Simulation summary

Compound & Symmetry & System & Functional & Remark & Photon energy of the first optically allowed exciton resonance [eV] \\
\hline
C$_8$H$_2$Cl$_4$O$_4$ & C2/m, No. 12 & - & G0W0+BSE & doubtful: the result may have an error that comes from the set-up or the analysis & 4.806 \\
Xe & Fm-3m, No. 225 & - & HSE06+BSE & - & 5.859 \\
hexagonal Gd$_2$O$_3$ & - & +1.6% biaxial strain in the (11-20) plane & HSE06+BSE & doubtful: the k-points may have missed a band edge, or a crossing of bands & 5.300 \\